Simulation summary

Crystal	Space group	Functional	Remark	net magnetic moment μ [μB/atom]
WSiP3	P63/mmc	rev-vdW-DF2	-	0.00
Ca2UO5	P21/c	DFT (PBEsol)	-	0.00
C1 Co2 Er1 Zn2	P4/mmm, tetragonal	r2SCAN meta-GGA	4f moments left out	0.00
Pt3 S1 Sn1	Pm-3m, cubic	r2SCAN meta-GGA	-	0.00
Ca7 Mg1 Pd1	F-43m, cubic	r2SCAN meta-GGA	the magnetic order is undecided	0.04
LiPdH2	I41/amd	r2SCAN meta-GGA	-	0.00
magnesium molybdate	P2_1/c, monoclinic	r2SCAN+U	-	0.00
Re1 Ti2 W1	Fm-3m, cubic	DFT (PBEsol)	-	0.00
Pd2Te	Pnma	r2SCAN meta-GGA	-	0.00
Bi1 Sc1 Te3	C2/c, monoclinic	r2SCAN+D4	-	0.00
Mg1 Rh3 Sb3 Ta1 V1	Cm, monoclinic	SCAN	-	0.00
Ba2AgBi	Fm-3m	r2SCAN meta-GGA	-	0.00